First-principles data

Calculations on Au2ZnSiSe4 [Pmn21] (ε_[001] = -2%, uniaxial) with r²SCAN yield a first-shell Zn bond distance (max.) of 2.919 Å.
Calculations on YTiNi [Pnma] with SevenNet-l3i5 (machine-learned potential) (remark: doubtful: it relaxed to a cell whose proportions differ from the given one's by over 8%) yield a mean atomic volume of 19 Å³/atom.
With PBEsol, we obtain for Ni3Ag3Sn2 [P4mm] (-3.6% biaxial strain in the (001) plane, other dimensions held) (remark: doubtful) a total energy per atom referenced to zero strain of 38.61 meV atom⁻¹.
With BLYP, we obtain for Fe5Si [P-62m] (under biaxial strain of -0.5% in the (0001) plane) (remark: doubtful) a mean atomic volume of 12 Å³/atom.